Relaxed structures from a DFT study of Al on Zr's site near the interface of amorphous ZrO2 on amorphous Al2O3

They can include metastable forms and reference structures, such as a clean host or a free molecule. Learned potentials proposed many of the starting structures, and made any amorphous part.

A periodic cell (Al53O158Zr39, charge +1), relaxed in r2SCAN:
250
Lattice="11 0 0 0 11 0 0 0 23.5601" pbc="T T T"
Al 3.282 7.118 0.018
O 0.702 4.478 0.078
Zr 0.041 6.523 0.097
Zr 1.115 9.438 0.294
Zr 4.603 2.252 0.401
O 2.329 0.131 0.538
O 9.597 3.078 0.472
O 3.726 5.387 0.496
O 7.079 7.177 0.574
Zr 8.107 1.802 0.796
O 10.079 8.233 1.02
Zr 8.05 8.846 1.02
Zr 4.443 9.984 0.964
O 1.681 7.551 1.166
O 4.365 7.764 1.361
O 8.546 10.926 1.43
O 0.812 1.881 1.622
O 7.458 4.899 1.601
O 6.279 9.758 1.667
Zr 5.358 5.758 1.813
O 4.386 1.067 1.979
O 4.999 3.665 1.979
Zr 10.955 3.764 2.107
O 10.295 5.801 2.056
O 0.797 9.766 2.303
O 7.027 1.679 2.649
Zr 2.038 0.541 2.72
O 3.383 9.877 2.712
O 1.625 4.2 2.967
Zr 10.73 7.919 2.987
O 8.412 8.902 3.113
Zr 3.049 7.915 3.174
O 3.98 6.13 3.328
Zr 7.34 10.748 3.267
Zr 8.229 5.242 3.441
O 6.614 6.614 3.373
Zr 5.122 2.403 3.591
O 9.452 3.488 3.559
O 1.412 6.932 3.647
O 3.218 1.579 4.081
O 6.908 3.888 4.314
O 9.381 6.855 4.29
O 8.854 0.442 4.473
O 0.92 0.68 4.453
Zr 2.535 5.05 4.472
O 6.108 9.616 4.497
O 4.306 3.91 4.641
O 0.001 8.906 4.747
Zr 7.396 7.9 4.839
Zr 8.309 2.39 5.045
O 6.333 1.511 5.212
O 3.372 8.341 5.253
Zr 10.46 10.684 5.543
O 1.756 3.486 5.633
O 7.472 5.955 5.737
Zr 2.235 1.472 5.918
O 8.832 8.996 5.933
Zr 5.654 4.809 5.969
O 1.339 6.043 5.955
Zr 10.442 7.269 6.141
O 10.065 1.905 6.229
Zr 4.739 9.519 6.176
O 4.044 0.464 6.309
O 4.015 5.944 6.268
O 10.068 5.203 6.37
O 6.418 8.347 6.64
O 7.864 3.279 6.829
O 1.253 10.92 6.857
O 4.798 3.301 7.177
Zr 0.741 4.302 7.195
Zr 2.678 7.18 7.156
O 0.904 8.29 7.155
Zr 5.716 1.452 7.311
O 7.758 0.742 7.534
Zr 8.385 5.14 7.624
Zr 7.797 9.644 7.616
O 9.877 10.528 7.618
O 9.17 7.176 7.816
O 1.469 2.414 7.87
O 6.329 5.263 7.937
O 3.666 8.819 7.948
O 5.767 10.389 7.928
Zr 9.489 1.697 8.149
O 1.771 5.652 8.404
O 10.101 3.779 8.502
Zr 0.647 9.944 8.526
O 3.928 1.046 8.963
O 6.187 2.39 9.07
Zr 5.113 4.155 9.141
O 0.187 8.086 9.345
O 8.351 9.258 9.5
Zr 2.22 1.827 9.644
Zr 4.31 10.124 9.575
O 10.831 0.835 9.668
O 8.486 5.469 9.69
O 3.255 3.619 9.809
O 4.295 6.006 9.815
O 2.143 10.44 9.837
O 8.653 2.378 10.025
Zr 9.329 7.33 9.965
O 5.774 8.589 10.259
Zr 2.291 5.46 10.411
O 10.919 8.898 10.547
O 2.413 7.548 10.585
O 5.966 0.159 10.676
O 0.905 3.877 10.651
Zr 9.745 4.072 10.683
Zr 6.874 1.958 10.913
O 5.893 3.85 11.065
O 10.549 6.093 11.141
Zr 7.266 9.646 11.217
Zr 4.493 7.367 11.305
Al 10.205 0.794 11.383
O 3.765 9.38 11.538
O 1.976 1.622 11.673
O 8.399 7.902 11.662
Zr 1.7 9.12 11.765
O 8.426 0.49 11.881
O 10.439 2.396 12.112
O 8.367 4.345 12.226
Al 1.037 3.191 12.307
Al 6.621 4.777 12.324
O 3.21 5.831 12.268
O 6.215 6.501 12.264
O 0.018 10.512 12.308
Al 10.771 6.308 12.906
O 6.63 2.088 12.952
O 1.124 7.497 13.09
O 0.548 4.736 13.233
Al 7.554 7.367 13.169
O 6.92 9.147 13.179
Al 2.551 1.252 13.293
O 2.107 10.396 13.514
Al 8.185 1.257 13.649
O 2.267 3.024 13.623
O 4.211 0.706 13.679
O 9.092 6.344 13.713
Al 2.731 6.572 13.814
O 3.659 8.15 13.995
O 6.686 4.569 14.088
Al 0.251 10.657 14.094
Al 8.486 4.536 14.187
Al 5.615 1.562 14.291
O 8.802 2.782 14.428
Al 3.666 10.01 14.4
O 9.599 0.438 14.451
O 6.938 0.456 14.746
O 4.411 5.821 14.669
O 0.964 1.23 14.874
Al 1.495 4.125 14.872
O 6.782 7.342 14.918
Al 6.857 9.689 14.877
Al 10.279 2.136 15.214
Al 4.929 7.484 15.164
Al 5.424 4.569 15.314
O 1.957 5.841 15.259
O 5.162 9.481 15.424
O 10.977 9.553 15.398
O 5.224 2.76 15.563
O 10.846 3.843 15.557
O 8.286 9.18 15.783
O 3.163 10.906 15.901
O 8.464 5.179 15.975
Al 8.229 7.338 16.086
Al 2.186 1.358 16.249
O 2.353 3.185 16.192
O 9.984 7.067 16.418
Al 9.424 10.518 16.361
Al 10.259 5.204 16.649
O 9.971 1.336 16.745
Al 0.061 8.433 16.729
O 4.284 7.324 16.817
Al 2.31 6.255 17.006
O 5.868 4.856 17.056
Al 4.355 10.33 17.181
Al 5.567 2.372 17.341
O 1.643 7.905 17.344
O 7.312 2.843 17.51
Al 7.657 4.66 17.507
O 0.754 5.497 17.544
O 5.38 0.694 17.603
O 7.338 7.14 17.638
O 8.057 0.054 17.663
Al 8.63 1.701 17.784
O 10.333 9.731 17.753
O 2.502 1.536 17.94
Al 2.541 3.384 17.975
Al 5.591 7.602 17.966
O 9.597 4.391 18.141
O 3.212 5.151 18.087
O 5.539 9.32 18.122
O 2.966 10.076 18.342
O 4.434 3.136 18.585
Al 4.927 4.951 18.637
Al 6.859 10.34 18.743
Al 2.134 8.665 18.858
O 1.161 3.522 19.134
Al 0.166 5.025 19.21
O 7.598 5.128 19.244
O 5.295 6.575 19.335
Al 2.676 0.489 19.439
O 9.14 2.095 19.385
Al 7.991 7.003 19.412
Al 10.662 10.383 19.365
O 9.711 6.908 19.634
O 7.629 8.914 19.597
O 0.849 0.614 19.712
Al 8.803 3.877 19.804
O 0.67 8.998 19.796
O 1.118 6.251 20.132
O 3.055 7.918 20.128
O 6.695 0.448 20.229
Al 0.978 2.274 20.368
O 2.735 1.979 20.471
O 5.347 4.432 20.453
O 9.434 10.791 20.546
Al 3.971 3.194 20.554
Al 0.001 7.565 20.561
Al 8.24 1.292 20.723
O 10.259 4.285 20.734
O 3.748 10.622 20.713
Al 2.695 6.298 20.949
O 7.848 3.072 21.106
O 7.242 7.015 21.122
Al 5.724 6.098 21.155
O 2.972 4.512 21.295
Al 7.241 8.76 21.306
Al 3.972 8.872 21.34
Al 5.271 0.29 21.404
O 5.061 2.223 21.579
O 5.655 9.386 21.682
Al 6.355 3.481 21.837
O 4.317 6.953 21.906
O 0.399 2.38 22.059
O 0.068 8.077 22.269
Al 9.503 10.613 22.289
O 8.414 0.978 22.49
Al 10.32 3.836 22.507
O 6.373 5.093 22.593
O 1.941 6.327 22.599
O 8.381 9.271 22.566
O 9.388 5.489 22.924
O 3.105 8.926 22.984
Al 2.464 4.526 23.06
O 0.031 10.953 23.052
O 5.083 0.366 23.191
O 2.721 2.754 23.402
Al 1.237 1.507 23.45
O 6.553 2.714 23.505
Al 7.747 5.654 23.546

A periodic cell (Al53O158Zr39, net moment 1 μB), relaxed in r2SCAN:
250
Lattice="11 0 0 0 11 0 0 0 23.5601" pbc="T T T"
O 0.694 4.547 0.145
Zr 10.995 6.608 0.132
Al 3.263 7.168 0.081
Zr 4.602 2.267 0.415
Zr 1.089 9.51 0.417
O 9.601 3.11 0.511
O 3.707 5.439 0.539
O 7.082 7.283 0.54
O 2.285 0.181 0.605
Zr 8.118 1.802 0.796
O 10.077 8.331 1.028
Zr 8.025 8.967 1.017
Zr 4.452 10.006 1.067
O 1.637 7.573 1.271
O 4.35 7.786 1.434
O 8.594 10.964 1.431
O 7.394 4.993 1.576
O 0.854 1.982 1.685
O 6.297 9.849 1.754
Zr 5.298 5.816 1.912
O 4.306 1.098 2.008
O 4.967 3.687 1.993
O 10.196 5.901 2.101
Zr 0.009 3.845 2.161
O 0.727 9.817 2.429
O 6.934 1.618 2.548
O 3.296 9.884 2.729
Zr 2.096 0.652 2.84
Zr 10.581 8.085 3.057
O 8.479 8.936 3.105
O 1.548 4.276 3.245
Zr 2.897 7.935 3.264
Zr 8.259 5.347 3.355
O 3.852 6.138 3.374
O 6.61 6.678 3.423
O 9.491 3.611 3.532
Zr 7.418 10.794 3.457
Zr 5.179 2.401 3.562
O 1.168 7.076 3.949
O 9.098 0.738 4.193
O 3.309 1.655 4.179
O 6.975 3.943 4.216
O 9.341 6.946 4.409
O 1.029 0.764 4.543
O 6.074 9.526 4.471
O 4.454 3.957 4.666
Zr 2.687 4.969 4.705
Zr 7.441 7.963 4.906
Zr 8.415 2.529 5.002
O 10.865 8.965 4.997
O 6.568 1.41 5.071
O 3.402 8.372 5.146
Zr 10.459 10.861 5.529
O 8.475 9.687 5.674
O 7.443 6.02 5.824
O 2.005 3.349 5.904
Zr 5.791 4.766 6.024
Zr 10.876 7.099 6.021
O 4.322 0.34 6.056
Zr 2.509 1.34 6.191
O 1.546 5.888 6.207
Zr 4.749 9.371 6.203
O 10.018 2.016 6.293
O 10.115 5.106 6.255
O 4.112 5.917 6.474
O 7.596 3.418 6.686
O 6.513 8.354 6.728
O 1.367 10.78 6.777
O 4.78 3.192 7.114
Zr 5.859 1.441 7.168
Zr 0.641 4.094 7.21
O 1.047 8.03 7.489
O 7.867 0.862 7.645
Zr 8.405 5.22 7.559
O 9.383 7.245 7.647
Zr 7.812 9.79 7.58
O 9.994 10.524 7.613
Zr 2.832 6.879 7.78
O 5.792 10.474 7.925
O 3.717 8.739 8.028
O 1.028 2.224 8.068
O 6.348 5.14 8.072
O 3.445 0.997 8.336
Zr 9.69 1.66 8.315
Zr 0.761 9.802 8.441
O 9.9 3.799 8.466
O 1.483 5.349 8.601
O 5.983 2.207 9.074
Zr 4.989 3.995 9.064
O 4.059 5.925 9.413
O 8.417 9.255 9.44
O 8.517 5.614 9.599
Zr 4.337 10.318 9.579
O 10.815 0.733 9.845
Zr 2.115 1.714 9.798
Zr 9.461 7.463 9.814
O 3.097 3.546 9.892
O 2.064 10.374 9.877
O 8.619 2.371 10.059
O 5.791 8.569 10.15
O 0.035 8.704 10.089
O 2.28 7.344 10.204
O 6.141 0.046 10.533
Zr 9.587 4.189 10.61
Zr 2.042 5.263 10.553
O 0.62 3.65 10.764
O 3.851 0.892 10.859
Zr 6.841 1.885 10.878
Zr 4.468 7.261 10.938
O 5.829 3.82 11.001
O 10.649 6.096 10.994
Zr 7.307 9.53 11.157
O 3.656 9.097 11.362
Al 10.16 0.504 11.477
Zr 1.56 8.886 11.534
O 8.468 7.796 11.562
O 8.398 0.282 11.876
O 1.819 1.72 11.976
O 3.31 5.923 12.129
O 6.16 6.48 12.14
O 8.275 4.374 12.152
Al 6.529 4.754 12.288
O 0.009 10.225 12.328
Al 3.131 0.666 12.423
Al 0.644 2.967 12.442
O 10.194 1.967 12.462
Al 10.566 6.337 12.785
O 6.736 2.06 12.912
O 1.114 7.232 12.916
O 10.574 4.543 13.094
Al 7.482 7.323 13.088
O 6.928 9.072 13.125
O 2.261 10.31 13.258
O 1.695 4.006 13.428
O 4.416 0.533 13.629
Al 8.384 1.238 13.584
O 8.981 6.435 13.695
Al 2.776 6.511 13.757
Al 8.563 4.51 14.116
O 6.716 4.569 14.053
O 3.602 8.103 14.085
Al 0.417 10.65 14.063
Al 5.756 1.482 14.262
Al 3.653 9.928 14.404
O 8.806 2.761 14.519
O 9.677 0.317 14.57
O 4.397 5.744 14.624
O 7.075 0.396 14.707
Al 6.869 9.628 14.819
O 0.951 1.312 14.903
O 6.741 7.33 14.897
Al 4.906 7.437 15.15
Al 1.519 4.253 15.164
O 0.428 9.336 15.156
Al 10.318 2.142 15.274
Al 5.459 4.526 15.279
O 1.957 5.96 15.293
O 5.184 9.451 15.429
O 5.298 2.7 15.517
O 10.877 3.879 15.649
O 8.299 9.167 15.769
O 3.181 10.889 15.852
O 8.484 5.213 15.959
Al 8.242 7.32 16.031
Al 2.249 1.367 16.138
O 2.53 3.204 16.126
O 10.005 7.109 16.404
Al 9.264 10.627 16.358
Al 0.138 8.482 16.596
Al 10.255 5.278 16.683
O 9.911 1.403 16.794
O 4.256 7.275 16.809
O 5.855 4.87 17.02
Al 2.377 6.344 17.04
Al 4.347 10.323 17.151
Al 5.572 2.363 17.323
O 1.647 7.937 17.398
O 7.29 2.891 17.533
Al 7.642 4.717 17.493
O 0.794 5.519 17.534
O 5.387 0.679 17.612
O 7.332 7.135 17.606
O 10.392 9.839 17.566
O 8.02 0.099 17.696
Al 8.593 1.761 17.822
O 2.49 1.55 17.861
Al 5.582 7.599 17.938
Al 2.583 3.376 17.975
O 3.215 5.152 18.098
O 5.503 9.31 18.109
O 9.604 4.469 18.175
O 2.963 10.109 18.339
O 4.449 3.135 18.551
Al 4.931 4.952 18.629
Al 6.78 10.383 18.742
Al 2.1 8.723 18.886
O 1.165 3.535 19.109
Al 0.19 5.041 19.207
O 7.564 5.157 19.24
O 5.274 6.594 19.318
Al 10.633 10.443 19.255
Al 2.657 0.535 19.403
O 9.134 2.152 19.406
Al 7.955 7.044 19.404
O 7.581 8.954 19.579
O 0.829 0.661 19.677
O 9.663 6.957 19.658
O 0.59 9.045 19.745
Al 8.792 3.936 19.825
O 6.659 0.49 20.241
O 1.088 6.29 20.151
O 2.992 7.985 20.183
O 2.72 2.03 20.422
Al 0.949 2.312 20.375
O 5.297 4.46 20.449
O 9.426 10.825 20.488
Al 3.933 3.247 20.602
Al 10.962 7.615 20.562
Al 8.218 1.33 20.721
O 3.703 10.671 20.733
O 10.266 4.298 20.757
Al 2.654 6.357 20.999
O 7.81 3.109 21.095
Al 5.686 6.136 21.148
O 7.204 7.057 21.112
O 2.929 4.561 21.336
Al 7.213 8.803 21.298
Al 5.233 0.32 21.43
Al 3.928 8.924 21.392
O 5.02 2.262 21.612
O 5.626 9.427 21.674
Al 6.336 3.512 21.857
O 4.287 6.991 21.92
O 0.419 2.428 22.092
Al 9.53 10.634 22.236
O 0.037 8.116 22.273
O 8.449 1.013 22.47
O 8.367 9.329 22.538
Al 10.316 3.878 22.555
O 6.354 5.136 22.565
O 1.915 6.391 22.652
O 9.368 5.531 22.947
Al 2.45 4.582 23.105
O 3.09 8.962 23.058
O 0.032 10.98 23.06
O 5.046 0.373 23.222
O 2.725 2.807 23.427
Al 1.234 1.556 23.506
O 6.547 2.738 23.505
Al 7.702 5.744 23.525

A periodic cell (Al53O158Zr39, charge -1), relaxed in r2SCAN:
250
Lattice="11 0 0 0 11 0 0 0 23.5601" pbc="T T T"
O 0.701 4.548 0.146
Zr 0.001 6.611 0.133
Al 3.267 7.17 0.082
Zr 4.613 2.27 0.418
Zr 1.098 9.515 0.427
O 9.606 3.111 0.511
O 3.713 5.44 0.54
O 7.094 7.285 0.535
O 2.291 0.186 0.607
Zr 8.124 1.801 0.791
O 10.087 8.335 1.032
Zr 8.032 8.968 1.021
Zr 4.457 10.007 1.069
O 1.648 7.576 1.261
O 4.358 7.787 1.436
O 8.604 10.966 1.426
O 7.397 4.997 1.581
O 0.862 1.989 1.69
O 6.303 9.85 1.754
Zr 5.3 5.817 1.924
O 4.31 1.104 2.012
O 4.975 3.69 1.994
O 10.204 5.905 2.104
Zr 0.017 3.853 2.17
O 0.734 9.822 2.432
O 6.934 1.619 2.537
O 3.301 9.89 2.728
Zr 2.106 0.663 2.855
Zr 10.588 8.092 3.068
O 8.485 8.944 3.109
O 1.55 4.282 3.26
Zr 2.91 7.941 3.275
Zr 8.26 5.355 3.365
O 3.856 6.139 3.38
O 6.616 6.688 3.424
O 9.498 3.619 3.538
Zr 7.426 10.803 3.462
Zr 5.186 2.404 3.572
O 1.18 7.088 3.94
O 9.103 0.744 4.202
O 3.322 1.66 4.193
O 6.984 3.952 4.221
O 9.344 6.953 4.415
O 1.031 0.775 4.543
O 6.088 9.542 4.478
O 4.461 3.965 4.666
Zr 2.69 4.974 4.728
Zr 7.444 7.976 4.921
Zr 8.431 2.537 5.017
O 10.875 8.974 5.001
O 6.579 1.42 5.065
O 3.424 8.389 5.146
Zr 10.475 10.875 5.542
O 8.494 9.684 5.684
O 7.439 6.032 5.833
O 2.013 3.362 5.928
Zr 5.792 4.777 6.033
Zr 10.859 7.112 6.045
O 4.339 0.357 6.075
Zr 2.533 1.357 6.24
O 1.534 5.904 6.211
Zr 4.753 9.39 6.232
O 10.027 2.038 6.296
O 10.106 5.115 6.268
O 4.099 5.917 6.467
O 7.581 3.421 6.692
O 6.517 8.376 6.741
O 1.385 10.792 6.779
O 4.768 3.191 7.109
Zr 5.892 1.47 7.181
Zr 0.635 4.11 7.233
O 1.045 8.048 7.493
O 7.892 0.884 7.63
Zr 8.4 5.219 7.588
O 9.375 7.257 7.648
Zr 7.824 9.819 7.589
O 10.012 10.547 7.621
Zr 2.821 6.89 7.791
O 5.808 10.507 7.94
O 3.725 8.752 8.033
O 1.009 2.23 8.08
O 6.338 5.144 8.075
Zr 9.718 1.685 8.342
O 3.438 1.021 8.355
O 9.903 3.82 8.482
Zr 0.773 9.818 8.461
O 1.484 5.367 8.609
O 6.031 2.261 9.074
Zr 4.954 3.998 9.065
O 4.064 5.946 9.385
O 8.425 9.297 9.441
O 8.512 5.628 9.611
Zr 4.347 10.365 9.61
Zr 2.085 1.734 9.845
Zr 9.449 7.478 9.819
O 10.834 0.749 9.869
O 3.068 3.567 9.868
O 2.069 10.384 9.888
O 8.654 2.371 10.07
O 0.033 8.719 10.087
O 2.277 7.361 10.187
O 5.789 8.646 10.156
O 6.159 0.127 10.551
Zr 2.036 5.275 10.581
Zr 9.585 4.213 10.691
O 0.633 3.671 10.778
O 3.837 0.912 10.883
Zr 6.86 1.977 10.913
Zr 4.465 7.297 10.902
O 5.672 3.808 11.037
O 10.649 6.13 10.967
Zr 7.319 9.596 11.162
O 3.644 9.112 11.365
Al 10.195 0.546 11.518
O 8.428 7.822 11.531
Zr 1.551 8.873 11.547
O 8.425 0.317 11.907
O 1.791 1.724 11.972
O 8.074 4.257 12.034
O 3.356 5.961 12.091
O 6.128 6.506 12.118
Al 6.397 4.77 12.294
O 0 10.207 12.329
Al 3.103 0.686 12.446
O 10.271 1.975 12.524
Al 0.677 3.075 12.506
Al 10.55 6.28 12.778
O 6.692 2.007 12.943
O 1.112 7.167 12.898
O 10.359 4.511 12.956
Al 7.458 7.337 13.057
O 6.92 9.091 13.115
O 2.244 10.301 13.257
O 1.879 4.009 13.396
Al 8.336 1.191 13.621
O 8.936 6.441 13.644
O 4.384 0.511 13.652
Al 2.774 6.436 13.74
Al 8.614 4.448 13.908
O 6.726 4.571 14.035
O 3.573 8.072 14.087
Al 0.411 10.642 14.062
Al 5.727 1.441 14.292
Al 3.623 9.9 14.409
O 8.773 2.733 14.502
O 9.661 0.284 14.573
O 4.41 5.715 14.609
O 7.048 0.353 14.745
Al 6.854 9.57 14.835
O 0.946 1.284 14.912
O 6.719 7.358 14.883
Al 1.576 4.215 15.077
Al 4.882 7.413 15.142
O 0.446 9.319 15.145
Al 10.314 2.139 15.226
Al 5.484 4.505 15.271
O 1.969 5.935 15.302
O 5.155 9.434 15.439
O 5.301 2.683 15.534
O 10.901 3.881 15.562
O 8.302 9.138 15.776
O 3.163 10.87 15.864
O 8.481 5.237 15.961
Al 8.252 7.264 16.004
Al 2.235 1.351 16.149
O 2.515 3.182 16.143
Al 9.255 10.613 16.349
O 10.026 7.095 16.374
Al 10.261 5.249 16.638
Al 0.143 8.469 16.582
O 9.907 1.413 16.763
O 4.258 7.248 16.808
O 5.856 4.854 17.02
Al 2.359 6.315 17.035
Al 4.345 10.305 17.145
Al 5.573 2.351 17.334
O 1.646 7.918 17.397
O 7.289 2.88 17.548
Al 7.653 4.71 17.478
O 0.781 5.499 17.534
O 5.388 0.663 17.62
O 7.334 7.132 17.597
O 10.401 9.836 17.554
O 8.029 0.097 17.698
Al 8.607 1.761 17.811
O 2.489 1.534 17.875
Al 5.588 7.585 17.923
Al 2.57 3.364 17.971
O 3.207 5.139 18.107
O 5.503 9.296 18.108
O 9.609 4.433 18.154
O 2.967 10.092 18.347
O 4.445 3.123 18.563
Al 4.928 4.946 18.62
Al 6.778 10.379 18.73
Al 2.1 8.705 18.881
O 1.162 3.523 19.119
Al 0.181 5.03 19.194
O 7.576 5.153 19.23
Al 10.634 10.43 19.247
O 5.276 6.586 19.312
Al 2.659 0.52 19.408
O 9.15 2.132 19.402
Al 7.959 7.038 19.387
O 9.667 6.944 19.645
O 7.588 8.952 19.572
O 0.831 0.644 19.687
O 0.589 9.03 19.738
Al 8.793 3.92 19.808
O 6.662 0.479 20.24
O 1.087 6.273 20.151
O 2.989 7.977 20.187
O 2.72 2.016 20.434
Al 0.952 2.297 20.378
O 5.302 4.456 20.446
O 9.43 10.81 20.487
Al 3.936 3.237 20.589
Al 10.962 7.6 20.555
Al 8.223 1.317 20.712
O 3.71 10.662 20.736
O 10.256 4.292 20.756
Al 2.656 6.347 20.994
O 7.801 3.094 21.071
Al 5.694 6.133 21.138
O 7.21 7.056 21.1
O 2.937 4.554 21.336
Al 7.222 8.8 21.291
Al 5.238 0.315 21.431
Al 3.935 8.914 21.391
O 5.023 2.257 21.608
O 5.633 9.421 21.675
Al 6.337 3.509 21.845
O 4.295 6.988 21.917
O 0.426 2.427 22.096
Al 9.536 10.629 22.235
O 0.03 8.104 22.265
O 8.459 1.013 22.463
O 8.369 9.328 22.538
Al 10.321 3.879 22.555
O 6.368 5.133 22.556
O 1.923 6.39 22.649
O 9.374 5.53 22.951
Al 2.458 4.582 23.104
O 3.1 8.963 23.059
O 0.037 10.975 23.059
O 5.055 0.373 23.224
O 2.734 2.808 23.434
Al 1.243 1.561 23.512
O 6.554 2.74 23.496
Al 7.707 5.741 23.527
